Task: estimate the LAK on r2SCAN geometries result for a Ga atom (bonded to 4 O; 1.99 Å from the defect) at an O vacancy (charge +2; the missing O was bonded to 1 In and 2 Ga; nearest metals Ga at 1.9 Å, Ga at 2.0 Å, In at 2.6 Å, In at 3.0 Å and Zn at 3.5 Å) in InGaZnO4 in a low-density amorphous state at 5.24 g/cm³ (remark: such values missed their lab check; a learned potential made the glass).
Answer: gallium-71 quadrupolar coupling C_Q 20.6 MHz